Simulation summary

When the gas-phase reaction Zr(NEtMe)(OMe)3 → ZrH(OMe)3 + MeN=CHMe is calculated with ωB97M-V//PBE0-D3(BJ) (remark: not checked against measurements), the reaction enthalpy change, ΔH_rxn (298 K) is 167.2 kJ/mol, the reaction free energy at 298 K and 1 bar is 116 kJ/mol, the reaction free energy at 500 K and 1 bar is 78 kJ/mol and the reaction free energy at 700 K and 1 bar is 40 kJ/mol.
We ran ωB97M-V//ωB97X-D3(BJ) on the gas-phase oxidative addition Ir(hfac)(CO) + SiH4 → IrH(SiH3)(hfac)(CO) (hfac: hexafluoroacetylacetonate) (remark: this method missed its lab check on transition metals' reaction enthalpies) and found that its enthalpy change from reactants to products at 298 K is -248.6 kJ/mol, its reaction Gibbs energy ΔrG at 100 °C and 1 bar is -194.9 kJ/mol, its reaction Gibbs energy ΔrG at 200 °C and 1 bar is -179.9 kJ/mol, its reaction Gibbs energy ΔrG at 300 °C and 1 bar is -164.9 kJ/mol and its reaction Gibbs energy ΔrG at 400 °C and 1 bar is -150.0 kJ/mol.